Formula; Space group; Case; Functional; Remark; Binding energy to the dislocation (positive if they attract, Fermi level 0.23 eV above the valence band) [eV]; Binding energy to the dislocation (positive if they attract, Fermi level 0.73 eV above the valence band) [eV]
cubic Si; Fd-3m; Cu interstitial at the perfect 60° dislocation, Burgers vector 1/2⟨110⟩, line along ⟨110⟩, glide plane (111), core structure: glide set, with a 5/7 ring and its core atoms paired along the line, one defect per 15.4 Å of line; HSE06 on r2SCAN geometries; the same calculation in r2SCAN missed its lab check; 0.43; 0.43